{"formula": "a-C:H network whose H atomic fraction is 36% (represented by C96H54)", "case": "one HCl molecule, at one cell's lowest site, centred 2.36 Å from the nearest atom of the undisturbed glass, closest contact H to H 2.07 Å, at rest", "xc": "r2SCAN+rVV10", "remark": "the glass is a bond-switching model; for the intact gas, which may also react with the glass", "Bader charge of the molecule [e]": -0.02, "bond length in the molecule [Å]": 1.299, "largest displacement of an atom of the glass [Å]": 0.23, "strain energy of the glass [eV]": 0.12}
{"formula": "Mo", "sg": "Im-3m", "case": "interstitial S diffusion, under 1 bar of S2, as if the solution stayed dilute and no compound formed", "xc": "PBEsol + harmonic transition-state theory on rescaled r2SCAN geometries and vibrations", "remark": "not checked against measurements; the barrier differs much at the rougher settings that chose the path", "log10 of the permeability in atoms/(m s) (100 °C)": -26.5, "log10 of the permeability in atoms/(m s) (400 °C)": -7.3, "log10 of the permeability in atoms/(m s) (800 °C)": 1.6}
{"formula": "gas-phase dissociative ionization e⁻ + BMe2(SiCl3) → BMe2 + SiCl3⁺ + 2 e⁻", "xc": "CCSD(T)//ωB97X-D3(BJ)", "remark": "not checked against measurements", "thermochemical threshold energy at 0 K [eV]": 11.70}
{"formula": "polar orthorhombic ZrO2 whose cation sites are 12.5% Y and 6.25% Ti, with 3.12% of the O sites vacant to compensate", "case": "stress-free, one quasi-random Zr26Y4Ti2O62 cell", "xc": "r2SCAN+rVV10", "remark": "the polar phase is strongly distorted", "mean Born effective charge of Y [e]": 4.03, "mean Born effective charge of Zr [e]": 5.33, "mean Born effective charge of Ti [e]": 4.91, "mean Born effective charge of O [e]": -2.65}